First-principles data

## CuSbS2 [P-1], neutral S vacancy (3-fold site), 32-atom cell, from the pure elements
DFT-HSE06 results
remark: doubtful: it includes the strain energy of another functional's geometry
formation energy: 1.94 eV

## Ti-Ni-Ag compound Ti$_4$NiAg [P4/mmm, No. 123]
DFT-r2SCAN results
volume: 15.8 Å³/atom